compound; space group; functional; result
RbLaHf2O6; Pmc21; r2SCAN; magnetization M 0.00 μB per atom
BaZr(BO3)2; R-3c; r2SCAN; calculated band gap E_g 4.86 eV